When a Zn atom (bonded to 5 O; 3.46 Å from the defect) at an O vacancy (charge +2; the missing O was bonded to 1 In and 2 Zn; nearest metals In at 2.2 Å, Zn at 2.4 Å, Zn at 2.5 Å, Ga at 2.7 Å and Ga at 2.8 Å) in InGaZnO4 in the amorphous phase is calculated with HSE06 on r2SCAN geometries (remark: such values missed their lab check; a learned potential made the glass), the quadrupole coupling C_Q of ⁶⁷Zn is 25.0 MHz.